- lone Mo adatom at a step of Ir(100) whose edge runs along a close-packed row: RPBE (remark: the same calculation in r2SCAN+rVV10 missed its lab check on barriers) hopping barrier on the upper terrace 1.270 eV, hopping barrier along the step's foot 1.109 eV, barrier for descending the step by a hop, from its upper edge 1.654 eV, Ehrlich-Schwoebel barrier by a hop (descent saddle less terrace saddle) 0.612 eV, barrier for descending the step by exchange, from its upper edge 1.012 eV, Ehrlich-Schwoebel barrier by exchange (descent saddle less terrace saddle) -0.030 eV
- single tantalum adatom at an A-type step, with its square microfacet, on Ru(0001): RPBE (remark: the same calculation in r2SCAN+rVV10 missed its lab check on barriers) hopping barrier on the upper terrace 0.468 eV, hopping barrier along the step's foot 0.898 eV, barrier for descending the step by a hop, from its upper edge 1.096 eV, Ehrlich-Schwoebel barrier by a hop (descent saddle less terrace saddle) 0.934 eV, barrier for descending the step by exchange, from its upper edge 0.304 eV, Ehrlich-Schwoebel barrier by exchange (descent saddle less terrace saddle) 0.142 eV
- isolated Rh adatom at an Sn-alloyed A-type step edge on Rh(111) (Sn in alternate edge sites): DFT-PBEsol (remark: the same calculation in r2SCAN+rVV10 missed its lab check on barriers; the added element's arrangement is assumed) hopping barrier on the upper terrace 0.132 eV, hopping barrier along the step's foot 0.703 eV, barrier for descending the step by a hop, from its upper edge 1.002 eV, Ehrlich-Schwoebel barrier by a hop (descent saddle less terrace saddle) 0.866 eV, barrier for descending the step by exchange, from its upper edge 0.166 eV, Ehrlich-Schwoebel barrier by exchange (descent saddle less terrace saddle) 0.029 eV
- single gold adatom at an A-type step, with its square microfacet, on Cu(111): RPBE (remark: the same calculation in r2SCAN+rVV10 missed its lab check on barriers) hopping barrier on the upper terrace 0.064 eV, hopping barrier along the step's foot 0.249 eV, barrier for descending the step by a hop, from its upper edge 0.364 eV, Ehrlich-Schwoebel barrier by a hop (descent saddle less terrace saddle) 0.210 eV, barrier for descending the step by exchange, from its upper edge 0.374 eV, Ehrlich-Schwoebel barrier by exchange (descent saddle less terrace saddle) 0.220 eV